Computed values

Within HSE06, a chromium-for-boron substitution (Cr(B)) in BN (#216) (charge +1, spin 1, about Td symmetry, nucleus: B with 4 N at 1.56 to 1.57 Å, 4.43 Å from the atom with the most spin, mean of 12 alike) is found to have a CQ(¹¹B) of 0.17 MHz and a site spin magnetisation (Voronoi-cell integration) of 0.000 electrons.
Within r²SCAN on HSE06 geometries, B on Mg's site next to a vacancy of O in MgO (Fm-3m) (charge 0, spin 1/2, about Cs symmetry, nucleus: B with 2 O at 1.50 Å and 3 Mg at 2.48 to 2.51 Å, part of the defect and with the most spin) is found to have a CQ(¹¹B) of -1.61 MHz and a site spin magnetisation (Voronoi-cell integration) of 0.495 electrons.